Simulation summary

Within PBE+D3(BJ), trigonal ordered Ga$_{0.5}$Al$_{0.5}$Sb in P3m1, No. 156 (remark: doubtful: it includes the strain energy of another functional's geometry) is found to have a formation energy per atom of -0.08 eV/atom.